rhombohedral AuLuO₂ in R3̄m, #166 by DFT-r2SCAN -> net magnetic moment μ 0.0 μ_B/atom
tetragonal NH₄In₂I₃ in P4̄2m, #111 by rev-vdW-DF2 -> net magnetic moment μ 0.0 μ_B/atom